First-principles data

We ran r²SCAN on S added to a Si dangling bond backed by two C and one N, near the interface between nitrided SiO2 and the (11-20) face of 4H-SiC (Δz = 0.7 Å into 4H-SiC from interface 2) (remark: one site in one model; a lower structure may be missing; the same calculation in HSE06 missed its lab check) and found that its thermodynamic charge-state transition energy (0/-1) measured from the valence band top of 4H-SiC is 1.04 eV.